Computed values

Mg5HfAu6 in Immm was studied in DFT-r2SCAN, where its formation energy equals -0.59 eV atom⁻¹.
Within r²SCAN+U, monoclinic CuHLiO5S in P2_1/m, #11 is found to have a formation energy of -1.55 eV atom⁻¹.
Within r²SCAN+rVV10, orthorhombic AlLa3Te6 in Cmc2_1, #36 is found to have a formation energy of -1.51 eV atom⁻¹.
monoclinic GaLaSn in Cc, #9 was studied in DFT-r2SCAN, where its formation energy equals -0.78 eV atom⁻¹.
LaMoO4 in Cmcm was studied in r²SCAN+U, where its formation energy equals -2.82 eV atom⁻¹.
triclinic As2KMnO7 in P-1, #2 was studied in r²SCAN+U, where its formation energy equals -1.74 eV atom⁻¹.
orthorhombic Np3O8 in Cmmm, #65 was studied in r²SCAN+U, where its formation energy equals -3.05 eV atom⁻¹.
Within DFT-r2SCAN, CaGaO2Br in C2/m is found to have a formation energy of -2.42 eV atom⁻¹.
monoclinic Ca2Mg3Zn4 in C2/m, #12 was studied in DFT-r2SCAN, where its formation energy equals -0.14 eV atom⁻¹.
Within DFT-r2SCAN, trigonal As2Li3Tm in P-3m1, #164 is found to have a formation energy of -1.14 eV atom⁻¹.
Within DFT-r2SCAN, orthorhombic CrMoPtRu in Pmmm, #47 is found to have a formation energy of -0.13 eV atom⁻¹.
hexagonal Mn3RuTa2 in P6_3/mmc, #194 was studied in DFT-r2SCAN, where its formation energy equals -0.18 eV atom⁻¹.
Within DFT-r2SCAN, monoclinic Ag2BaIn2 in C2/c, #15 is found to have a formation energy of -0.33 eV atom⁻¹.
hexagonal Hf5NiSb3 in P6_3/mcm, #193 was studied in DFT-r2SCAN, where its formation energy equals -0.58 eV atom⁻¹.
CeZnGa in P63/mmc was studied in DFT-r2SCAN, where its formation energy equals -0.56 eV atom⁻¹.
Zr3C2 in C2/m was studied in DFT-r2SCAN, where its formation energy equals -0.88 eV atom⁻¹.
RbTlCo2Br8 in P-1 was studied in r²SCAN+U+rVV10, where its formation energy equals -0.72 eV atom⁻¹.
Within DFT-r2SCAN, orthorhombic Co2Pd2Zr7 in Imm2, #44 is found to have a formation energy of -0.29 eV atom⁻¹.
Within DFT-r2SCAN, rhombohedral CeEuN2 in R-3m, #166 is found to have a formation energy of -1.52 eV atom⁻¹.
Y10Ga3Bi3 in P-62m was studied in DFT-r2SCAN, where its formation energy equals -0.75 eV atom⁻¹.
Within r²SCAN+rVV10, monoclinic Rb2Se4Te in C2/m, #12 is found to have a formation energy of -0.75 eV atom⁻¹.
YPt2Si in Cmcm was studied in DFT-r2SCAN, where its formation energy equals -1.23 eV atom⁻¹.
orthorhombic AgCdRbSe2 in Cmme, #67 was studied in r²SCAN+rVV10, where its formation energy equals -0.79 eV atom⁻¹.
Within r²SCAN+rVV10, Na3Mn2PaTe6 in C2/m is found to have a formation energy of -0.93 eV atom⁻¹.
Within DFT-r2SCAN, CePN3 in Cmcm is found to have a formation energy of -1.30 eV atom⁻¹.
Within DFT-r2SCAN, CoZr3S6 in R-3 is found to have a formation energy of -1.59 eV atom⁻¹.
Within r²SCAN+rVV10, triclinic C11H11N3O7 in P-1, #2 is found to have a formation energy of -0.49 eV atom⁻¹.
Within DFT-r2SCAN, Ag5SeF4 in I4/m is found to have a formation energy of -0.97 eV atom⁻¹.
Within DFT-r2SCAN, orthorhombic Ag2BaGa3 in Cmcm, #63 is found to have a formation energy of -0.30 eV atom⁻¹.
Within r²SCAN+rVV10, monoclinic As4CaIn2Sr2 in C2/m, #12 is found to have a formation energy of -1.00 eV atom⁻¹.
orthorhombic CGeTi3 in Pnma, #62 was studied in DFT-r2SCAN, where its formation energy equals -0.86 eV atom⁻¹.
Within DFT-r2SCAN, tetragonal Pt4Rh4Sb in I4/mmm, #139 is found to have a formation energy of -0.11 eV atom⁻¹.